Calculated properties

1. corundum (Al₂O₃), indium-for-aluminum substitution, charge-neutral: r²SCAN + T-matrix (remark: not checked against measurements) f_res,min from the phonon scattering phase shifts, sharp or broad resonance 4.2 THz
2. cubic GaP, arsenic interstitial, charge state -1: r²SCAN + T-matrix (remark: not checked against measurements; the defect's scattering is probably a little low; a charged defect's resonance can depend on the cell's size) f_res,min from the phonon scattering phase shifts, sharp or broad resonance 1.7 THz
3. 4H-SiC, barium-for-carbon substitution, 4H, C(h) site, charge state +2, 2 unpaired electrons: PBEsol (partly with r²SCAN force constants) + T-matrix (remark: not checked against measurements; the defect's scattering is probably a little low; a charged defect's resonance can depend on the cell's size; leaves out scattering by the defect's spin or reorientation; from a small supercell, whose images affect the defect strongly; sensitive to a small gap between the defect's levels) f_res,min from the phonon scattering phase shifts, sharp or broad resonance 2.2 THz
4. diamond (C), nickel interstitial, charge-neutral: PBEsol (partly with r²SCAN force constants) + T-matrix (remark: not checked against measurements; from a small supercell, whose images affect the defect strongly) f_res,min from the phonon scattering phase shifts, sharp or broad resonance 3.7 THz